Calculated properties

We ran PET-OMAD-S (machine-learned potential) on Hf2ReS3Se2Te [Cm, monoclinic] (remark: doubtful: it includes the strain energy of another functional's geometry) and found that its excess enthalpy over a mechanical mixture of Cm Hf3S3Se2Te and Cm Re3S3Se2Te is -74.41 meV/atom.